Calculated properties

- CaAu3Zn3 (P63/m), (0001) surface, 10.5 Å film: r2SCAN meta-GGA mean NN distance 2.606 Å, slab thickness between the outermost nuclei 8.958 Å, closest atom–atom distance 2.517 Å
- NbPdSi (niobium palladium silicide) (P6̄2m), (101̄0) surface, 3.7 Å thick film: r2SCAN meta-GGA mean NN distance 2.523 Å, slab thickness between the outermost nuclei 2.737 Å, closest atom–atom distance 2.442 Å
- Y₃ZnGa₂ intermetallic (P4/mmm), (1 1 0) surface, 9.9 Å thick film: r2SCAN meta-GGA mean NN distance 3.046 Å, slab thickness between the outermost nuclei 7.666 Å, closest atom–atom distance 3.020 Å
- alpha-cristobalite GeO2 (P41212), (100) surface, 12.5 Å film: HSE06 hybrid DFT mean NN distance 1.740 Å, slab thickness between the outermost nuclei 9.557 Å, closest atom–atom distance 1.717 Å
- Li3LaAs2, (10-10) film, about 11 Å thick, with Ag for the outermost Li: GGA-PBEsol mean NN distance 2.611 Å, distance between the outermost atomic planes 9.784 Å, nearest-neighbor distance between a substituted site and the rest of the film 2.480 Å
- Mg₂HfO₄ (magnesium hafnium oxide) (C2/m), (1 0 0) surface, 15.8 Å thick film: HSE06 hybrid DFT mean NN distance 1.959 Å, slab thickness between the outermost nuclei 13.87 Å, closest atom–atom distance 1.899 Å
- SrMgSi (strontium magnesium silicide) (Pnma), (1 0 0) surface, 11.6 Å thick film: r2SCAN meta-GGA mean NN distance 2.857 Å, slab thickness between the outermost nuclei 10.70 Å, closest atom–atom distance 2.572 Å
- Ru₂Co intermetallic (P6̄m2), (112̄0) surface, 6.6 Å thick film: r2SCAN meta-GGA mean NN distance 2.495 Å, slab thickness between the outermost nuclei 5.248 Å, closest atom–atom distance 2.411 Å